- sulvanite-type Cu₃NbS₄: r2SCAN, on the structure from r2SCAN+rVV10, of the electrons alone, at long wavelengths r2SCAN refractive index 2.509, birefringence Δn (r2SCAN) 0.000
- tetragonal Ba₅O₂(O₂)₃ (space group I4/mmm): DFT-r2SCAN density ρ 5.62 g/cm^3, E_coh per atom 4.79 eV per atom
- tetragonal tantalum niobium sulfide Ta₃Nb₂S₂ (space group I4/mmm): r2SCAN+rVV10 volume 17 A^3/atom
- monoclinic calcium chromium niobium oxide Ca₂CrNbO₆ (space group P2₁/c): r2SCAN+U largest atomic magnetic moment 2.35 μ_B, energy of the lowest non-ferromagnetic order relative to the ferromagnetic state -63 meV per magnetic atom
- tetragonal SrAgTeF (space group P4/nmm): DFT-HSE06 calculated energy gap 2.2 eV
- orthorhombic Mn₂TeO₆ (space group Pmn2₁): DFT-PBE largest atomic magnetic moment 2.23 μ_B, saturation magnetization 0.00 T, energy of the lowest non-ferromagnetic order relative to the ferromagnetic state -20 meV per magnetic atom
- hexagonal Zr₂BeSiS (space group P6̄m2): DFT-r2SCAN elastic shear modulus 98.7 GPa, Young's modulus (Y) 239 GPa
- NaLi2BN2 (space group P42/mnm): DFT-PBE magnetic moment per atom 0.0 Bohr magnetons per atom
- CrVF5 (space group C2/c): r2SCAN+U+rVV10 magnetic moment per atom 0.0 Bohr magnetons per atom; vs experiment: saturation moment per atom = 0.123 μB
- hexagonal LiAlAsCl₇ (space group P6₃mc): DFT-r2SCAN volume 29 A^3/atom
- orthorhombic In₃AlAs₂P₂ (space group Pmc2₁): DFT-HSE06 calculated Eg^dir 1.54 eV
- Cs2CdGeS4 (space group C2): DFT-PBE magnetic moment per atom 0.0 Bohr magnetons per atom
- hexagonal zirconium sulfide ZrS₂ (space group P6₃mc): DFT-HSE06 calculated Eg^dir 2.42 eV
- rhombohedral AlSi₄C₄N (space group R3m): DD-r2SCANH minimum direct energy gap less the fundamental gap with the dielectric-dependent hybrid DD-r²SCANH 1.41 eV
- monoclinic cobalt fluoride CoF₃ (space group C2/m): r2SCAN+U E_compound − E_competing phases 7 meV per atom
- δ-Ni₃Sb: the RPA on formation and cohesion (on PBEsol's orbitals) RPA energy of formation ΔEf -0.15 eV per atom; vs experiment: formation enthalpy = -75.3 kJ/mol, or -0.195 eV/atom (δ)